interstitial H in amorphous In-Si-O with an In/Si atomic ratio of 5/1, Δμ = 0 relative to ½H2, EF = CBM, sample 4 with 155 atoms by HSE06 (remark: a learned potential made the glass; the activation energy is too high, to judge by measurements on In-Ga-Zn oxides) → sum of the lowest formation energy and the long-range migration barrier, charge +1 0.08 eV
interstitial H in amorphous In-Sn-O with an In/Sn atomic ratio of 9/1, Δμ = 0 relative to ½H2, EF = CBM, sample 4 with 153 atoms by HSE06 (remark: a learned potential made the glass; the activation energy is too high, to judge by measurements on In-Ga-Zn oxides) → sum of the lowest formation energy and the long-range migration barrier, charge +1 -0.27 eV